First-principles data

amorphous InGaZnO4 of low density (5.53 g/cm³), Zn atom (with a share of the trapped electrons; neighbours O at 1.88 Å; H at 1.64 Å; nearest metal In at 2.58 Å; 1.64 Å from the defect) at an O vacancy holding one H (charge -1; as H on metal; the missing O was bonded to 1 Ga and 2 Zn; nearest metals Zn at 1.8 Å, Zn at 2.5 Å, Ga at 2.7 Å, Zn at 3.4 Å and Ga at 3.8 Å) | HSE06 on r²SCAN geometries (remark: such values missed their lab check; a learned potential made the glass; metals trap two of the electrons, and in HSE06 such forms are almost never as stable as charge +1) | quadrupole coupling C_Q of ⁶⁷Zn: 51.2 MHz | field-gradient asymmetry η: 0.15
amorphous multicomponent oxide with In, Ga and Zn cations in a mole ratio of 3:1:2, Zn atom (bonded to 4 O; 3.79 Å from the defect) at an O vacancy holding one H (charge +1; as H on metal; the missing O was bonded to 2 In, 1 Ga and 1 Zn; nearest metals Zn at 1.8 Å, In at 2.0 Å, In at 2.1 Å, Ga at 2.8 Å and Ga at 3.5 Å) | HSE06 on r²SCAN geometries (remark: such values missed their lab check; a learned potential made the glass) | quadrupole coupling C_Q of ⁶⁷Zn: -19.3 MHz